Computed values

[DFT (LDA)] trigonal Mg3Hg3S2Te4 (P3m1) (remark: doubtful: it includes the strain energy of another functional's geometry): heat of formation = -0.58 eV atom⁻¹
[RPA@r2SCAN] orthorhombic ruthenium silicide RuSi2 (Immm): heat of formation = -0.28 eV atom⁻¹; vs expt.: RuSi2 (phase not stated): formation enthalpy -16 kcal/mol (298 K)
[hybrid DFT (HSE06)] rhombohedral copper cobalt iridium telluride Cu4Co3IrTe8 (R-3m) (remark: doubtful: it includes the strain energy of another functional's geometry): heat of formation = -0.13 eV atom⁻¹
[hybrid DFT (HSE06)] trigonal intermetallic Ni2Cu7 (P-31m): heat of formation = 0.06 eV atom⁻¹
[rVV10] orthorhombic intermetallic Pt5Au (Cmmm) (remark: doubtful: it includes the strain energy of another functional's geometry): heat of formation = 0.06 eV atom⁻¹
[PET-OMat-S (machine-learned potential)] trigonal magnesium cadmium mercury selenide MgCdHg2Se4 (P3m1), P3m1 order with 10% unlike pairs: heat of formation = -0.56 eV atom⁻¹
[r2SCAN+D4] rhombohedral intermetallic CsNaTlBi (R3m): heat of formation = -0.38 eV atom⁻¹
[DFT-PBEsol] orthorhombic cesium scandium telluride CsScTe2 (Ama2): heat of formation = -1.10 eV atom⁻¹
[PBEsol+D3] Sr2Al2Te5 (P-3m1) (remark: doubtful: it includes the strain energy of another functional's geometry): heat of formation = -0.86 eV atom⁻¹
[PET-OMat-S (machine-learned potential)] tetragonal intermetallic Co4Pt5 (I4/mmm): heat of formation = -0.08 eV atom⁻¹
[DFT-PBEsol] orthorhombic lead mercury tin sulfide PbHg2SnS4 (Pmmm): heat of formation = -0.31 eV atom⁻¹
[WC] Co3Ru7 (C2/m) (remark: doubtful: it includes the strain energy of another functional's geometry): heat of formation = 0.15 eV atom⁻¹
[AM05] cubic intermetallic PuPt3 (Pm-3m) (remark: doubtful): heat of formation = -0.74 eV atom⁻¹; vs expt.: formation enthalpy -219 kJ/mol (298 K, Knudsen effusion mass spectrometry)
[DFT (LDA)] tetragonal Ni2Mo2Si3Ge (P4mm): heat of formation = -0.22 eV atom⁻¹
[AM05] rhombohedral scandium oxide Sc2O3 (R3m) (remark: doubtful: it includes the strain energy of another functional's geometry): heat of formation = -3.40 eV atom⁻¹; vs expt.: Sc2O3 (Ia-3): formation enthalpy -455.4 kcal/mol (298 K)
[DFT-PBEsol] rhombohedral Sr3Sb2O4Te2 (R-3m) (remark: doubtful: it includes the strain energy of another functional's geometry): heat of formation = -1.63 eV atom⁻¹
[optB88-vdW] monoclinic Cu6Si2O7 (P2/c) (remark: doubtful: it includes the strain energy of another functional's geometry): heat of formation = -1.29 eV atom⁻¹
[hybrid DFT (HSE06)] hexagonal sodium scandium telluride NaScTe2 (P63/mmc): heat of formation = -1.38 eV atom⁻¹
[RPA@r2SCAN] rhombohedral intermetallic Zn2Pt3 (R-3m): heat of formation = -0.21 eV atom⁻¹
[hybrid DFT (HSE06)] tetragonal HfZrGe2O8 (P-42m) (remark: doubtful: it includes the strain energy of another functional's geometry): heat of formation = -2.43 eV atom⁻¹
[SOGGA11] rhombohedral intermetallic Au2Cu3 (R-3m) (remark: doubtful: it includes the strain energy of another functional's geometry): heat of formation = 0.00 eV atom⁻¹
[DFT (LDA)] rhombohedral intermetallic Ba4RhAg3 (R-3m) (remark: doubtful: it includes the strain energy of another functional's geometry): heat of formation = -0.13 eV atom⁻¹
[PET-OMAD-S (machine-learned potential)] orthorhombic Sc4CSeS2 (Cmme): heat of formation = -1.58 eV atom⁻¹
[DFT (r2SCAN)] monoclinic LiScZrCoCu2Al3 (Pm): heat of formation = -0.32 eV atom⁻¹